crystal & system & method & minimum bond length at Hf in the minimum-energy configuration at the domain wall [Å] & Hf Bader charge at the energetically favoured wall site [e] & d$_{min}$(Hf) in the preferred domain [Å] & Bader charge on Hf in the energetically favoured domain [e] \\
\hline
hafnium on the zirconium sublattice at the 90-degree head-to-tail (011) domain wall in Pca21-phase Hf$_{0.5}$Zr$_{0.5}$O$_{2}$ & a twin that exchanges b and c, by the operation (a,c,b), cations ordered in planes that alternate along a, charge 0, defect at (0.5, 0.5, 0) of the non-polar parent's cell, one defect per 75 Å² of wall & r2SCAN+rVV10 & 2.03 & 2.73 & 2.04 & 2.73 \\